Formula  Symmetry  Case  Method  Remark  Result
SiFI₃ surface species on an WSi₂(112) slab (tetragonal, Si-terminated)  -  -  r2SCAN+rVV10//rev-vdW-DF2  the same calculation in rev-vdW-DF2 missed its lab check  ΔE$_{ads}$ (negative for stable adsorption) -0.77 eV; formation energy relative to HF(g), SiH$_4$(g), HI(g) and H$_2$(g) -4.09 eV
asymmetric 40.5° grain boundary (5 -14 3)/(-5 -13 6) (Σ23) in CsCl-type IrAl  -  -  LAK + Landauer transport  the same calculation in r2SCAN missed its lab check on pure metals' clean boundaries; a form of nearly equal energy has another resistance; may not be converged  resistance–area product (RA) 9.47 fΩ m²; mean electron reflection probability for incidence from the (5 $\bar{1}$4 3) grain 73.0 %; mean electron reflection probability for incidence from the ($\bar{5}$ $\bar{1}$3 6) grain 72.8 %; ballistic Landauer conductance per unit area 0.07703 ×10¹⁵ S/m²
H-covered diamond(111)  -  reaction CH3(g) + H* → CH4(g) (abstraction by a radical) at a surface C atom, cell cross-section 0.88 nm² parallel to the surface  r2SCAN+rVV10  -  zero-point energy correction to the activation energy from the adsorbed state -0.08 eV; zero-point energy correction to the transition-state energy relative to the separated reactants -0.04 eV; ΔZPE_ads before reaction 0.04 eV; change in zero-point energy from the separated reactants to the separated products 0.06 eV
a-TiO$_2$ with an OH site density of 4.1 sites/nm²  -  reaction C4H9S* + H2O → BuSH + OH* at a full inhibitor layer of butanethiol (bound by BuSH + OH* → C4H9S* + H2O; 2.7 per nm²), cell footprint 1.46 nm²  r2SCAN+rVV10  one patch of a glass that a learned potential made  d$_{TS}$(H–S) of the bond formed in the reaction 1.55 Å; d$_{TS}$(O–Ti) of the bond formed in the reaction 1.98 Å; O–H separation at the saddle point for the bond that breaks 1.31 Å; S–Ti separation at the saddle point for the bond that breaks 2.68 Å; lower bound on ν$_{imag}$ of the transition state 832 1/cm; zero-point energy correction to the transition-state energy relative to the separated reactants -0.06 eV
Al-site Cl at the commensurate NiAl(110)/3C-SiC(111) heterointerface, Si-terminated on the SiC side  -  on the most strongly compressed Al site, 1.16 nm²/solute, 10:14 matched surface cells, rotated 10.9°, SiC strained by 1.4%/-0.6%  r2SCAN  not checked against measurements; an idealized interface, with no sites tried inside the SiC  segregation energy relative to a substitutional site in bulk NiAl (negative = favorable segregation) 0.08 eV
gas-phase electron-impact dissociative ionization e + TiCl(NH$_2$)$_3$ → Ti(NH$_2$)$_3$⁺ + Cl + 2e  -  -  PBE0-D3(BJ)//ωB97X-D3(BJ)  not checked against measurements  thermochemical threshold at 0 K 10.83 eV
amorphous In-Zn mixed oxide with a molar In-to-Zn ratio of 1:3  -  O atom (bonded to 4 Zn; 3.52 Å from the defect) at interstitial H (charge -1; as a hydroxyl; nearest metals Zn at 2.4 Å, Zn at 2.4 Å, In at 2.5 Å, In at 2.6 Å and Zn at 3.4 Å)  HSE06 on r2SCAN geometries  such values missed their lab check; a learned potential made the glass; it may ionize in a larger cell; metals trap two of the electrons, and in HSE06 such forms are almost never as stable as charge +1  ¹⁷O C_Q 2.64 MHz
bare W(110) surface  -  reaction MoCp2H2 → MoH(C5H5)2* + H* (MoCp2H2 = bis(cyclopentadienyl)dihydridomolybdenum), cell footprint 1.13 nm²  rev-vdW-DF2//r2SCAN+rVV10  r2SCAN+rVV10 missed its lab check on barriers; the adsorbed molecule has a nearly broken bond  ΔE‡ (from the adsorbed state) 0.38 eV
N on O's site in amorphous In-Ga oxide (In:Ga = 2:1)  -  at an O site originally bonded to Ga at 1.90 Å, In at 2.03 Å, In at 2.18 Å  HSE06 (relaxed in HSE06)  a learned potential made the glass; not checked against measurements, and a related check on crystals missed; the RPA puts such levels lower in energy; one site in one model  transition level (1+/1-) below E$_c$ 0.12 eV
pristine Ru(0001)  -  Si atom (bonded to H, and to 3 Ru of the surface) of intact adsorbed SiH2, coverage 0.99 × 10¹⁴ cm⁻²  r2SCAN on r2SCAN+rVV10 geometries  partly dissociated, with a bond stretched by over 18%; at best metastable, as a reacted form is lower  net Bader charge of the silicon atom in the ground state 1.34 e; Q$_{Bader}$ of Si (final state, incl. core-hole charge) 0.30 e; Bader electrons gained by the adsorbate upon core-hole creation (overestimates the charge transfer) 1.70
NiSi  Pnma  (111) surface, outer planes as cut: Si/Ni/Ni/Si at depths of 0.0/0.7/1.0/1.7 Å, axes: 5.2 × 3.4 × 5.6 Å  RPBE//rev-vdW-DF2  not checked against measurements; the surface reconstructs far from this termination  surface energy γ 1.6 J m⁻²
gaseous MeCN  -  name: acetonitrile  binary-encounter-Bethe (BEB) theory on Hartree-Fock orbitals with an ωB97M-V threshold  not checked against measurements  total electron-impact ionization cross section at 200 eV 4.66 Å²; total electron-impact ionization cross section at 500 eV 2.79 Å²; total electron-impact ionization cross section at 1000 eV 1.70 Å²
Co(cyclo[CCHCHCHCH])(CO)2 adsorbed on Co/Si-terminated CoSi(100)  -  -  r2SCAN+rVV10//rev-vdW-DF2  the same calculation in rev-vdW-DF2 missed its lab check; the energy of spin polarization is rev-vdW-DF2's; some starts fell apart, so it may be short-lived; the slab's lower magnetic state isn't used  formation energy referenced to solid Co and gas-phase CH$_4$, H$_2$O and H$_2$ 8.70 eV
gaseous SnMe2F  -  name: fluorodimethyltin  binary-encounter-Bethe (BEB) theory on Hartree-Fock orbitals with an ωB97M-V threshold  not checked against measurements  total electron-impact ionization cross section at 10 eV 0.291 Å²; total electron-impact ionization cross section at 12 eV 0.689 Å²; total electron-impact ionization cross section at 15 eV 1.42 Å²; total electron-impact ionization cross section at 20 eV 3.63 Å²; total electron-impact ionization cross section at 30 eV 6.91 Å²; total electron-impact ionization cross section at 50 eV 9.62 Å²
MoF$_6$ over hydroxylated h-La$_2$O$_3$(0001) (hexagonal, 10.0 OH per nm²)  -  molecular adsorbate, areal density 0.83 nm⁻²  r2SCAN+rVV10  one of several forms of this termination; the surface is metastable, as it has a lower form; a bond of the surface opens  Bader charge on the adsorbate (net, positive for electron loss) -0.82 e; shift in the local vacuum level above the surface upon adsorption 1.43 eV
the gas-phase dissociation MgHEt⁺ → MgEt + H⁺  -  -  ωB97M-V//ωB97X-D3(BJ)  not checked against measurements  reaction energy for dissociation at 0 K 8.45 eV